{"compound": "cluster of 2 Mo atoms on the bare monoclinic ZrO2(-111) surface", "system": "minimum-energy surface-parallel geometry", "method": "r²SCAN+rVV10", "shortest Mo-Mo distance within the cluster [Å]": 2.03, "shortest distance to a surface O atom [Å]": 2.11, "net Bader charge on the cluster [e]": 0.47, "net Hirshfeld spin moment on the cluster [μB]": 0.0, "adhesion energy against the free cluster frozen in this shape (positive if bound) [eV]": 2.78}